DFT results

Calculations on gaseous HfF4(CO)⁺ (doublet, in loosely held pieces, cation of: carbonyltetrafluorohafnium) with ωB97X-D3(BJ) (remark: DFT may falsely share the charge between the ion's pieces) yield a shortest Hf–F distance of 1.865 Å and a R_Hf–C of 3.622 Å.